DFT results

[HSE06 hybrid DFT] substitutional N at the O site in a-InGaZnO with In:Ga:Zn = 4:1:1, O site, d(O–Ga) = 1.85, 1.87 Å and d(O–In) = 2.13 Å in the pristine structure, E_F = E_CBM, chemical potentials from ½N2 and ½O2 (remark: a learned potential made the glass; not checked against measurements, and a related check on crystals missed; a single hole may be bound too weakly; one site in one model): formation energy (charge 0) = 4.54 eV
[RPBE ΔSCF on r²SCAN+rVV10 geometries] gaseous dimethylsilane (SiH2Me2), Si atom (bonded to 2 H and 2 C), isolated molecule: core-level Si 2p3/2 binding energy (from the vacuum level, calibrated to one measured line) = 106.24 eV, core-level Si 2p3/2 binding-energy shift (relative to Si bonded to 4 H in gaseous SiH4) = -0.86 eV
[HSE06 hybrid DFT] monoclinic ZrO2 (No. 14), substitutional Zn on the Zr site, atoms exchanged with reservoirs of the pure elements (remark: a hybrid suits this metal reservoir poorly; not checked against measurements): formation energy with Fermi level in mid gap = 7.85 eV, most stable charge with Fermi level in mid gap = -2 e, formation energy with Fermi level at valence band top (charge 0) = 10.32 eV, formation energy with Fermi level at valence band top (charge -2) = 13.12 eV
[ωB97M-V/SMD//B3LYP-D4] Si-O bond breaking by H3PO4(aq) in SiO2 modeled as a Si(OSiH3)(OH)2-OH cluster, associative pathway, 3 additional explicit waters, etchant concentration 1 mol/L (remark: this method missed its lab check; the change with temperature is unreliable): Gibbs energy barrier at 80 °C (largest rise from the reactants or any minimum reached first) = 65.5 kJ/mol, log10 of the Eyring rate per bond in s⁻¹ (80 °C, 1 mol/L of etchant) = 3.2, Gibbs energy barrier at 160 °C (largest rise from the reactants or any minimum reached first) = 81.9 kJ/mol, log10 of the Eyring rate per bond in s⁻¹ (160 °C, 1 mol/L of etchant) = 3.1
[r²SCAN-D4//PBE0-D3(BJ)] the gas-phase reaction SiPh(OMe)3 + H2O → SiPh(OH)(OMe)2 + MeOH (remark: not checked against measurements): reaction enthalpy at 298 K = 2.6 kJ/mol
[r²SCAN+rVV10//rev-vdW-DF2] cyclo[CH2CH2CH2CHCHCH] adsorbed on Mo(111) (remark: the same calculation in rev-vdW-DF2 missed its lab check): formation energy (against CH4(g) and H2(g)) = 4.38 eV
[r²SCAN+rVV10] a-Al2O3 (7.2 OH/nm²), reaction C4H11O3Si* + H* → C4H10 + H2O3Si* at a full inhibitor layer of butyltrihydroxysilane (bound by Si(nBu)(OH)3 + OH* → SiC4H11O3* + H2O; 3.6 per nm²), 1.11 nm² surface unit cell (remark: one patch of a glass that a learned potential made; the slab has a lower form): Bader charge of the reacting O atom at the transition state = -1.58 e, Bader charge of the reacting H atom at the transition state = 0.48 e, Bader charge of the reacting Si atom at the transition state = 3.27 e, Bader charge of the reacting C atom at the transition state = -0.66 e
[harmonic transition-state theory on r²SCAN+rVV10//rev-vdW-DF2] the reaction CHCHCCCH2CHC* + O* → CCHCH2CCCHC* + OH* on Ir(111) (remark: the same calculation in rev-vdW-DF2 missed its lab check on barriers; a much lower path may exist): log10 of the forward rate constant in s⁻¹ (200 °C, per site at unit coverages) = -5.5, log10 of the forward rate constant in s⁻¹ (300 °C, per site at unit coverages) = -2.2, log10 of the forward rate constant in s⁻¹ (400 °C, per site at unit coverages) = 0.2, log10 of the backward rate constant in s⁻¹ (300 °C, per site at unit coverages) = 1.6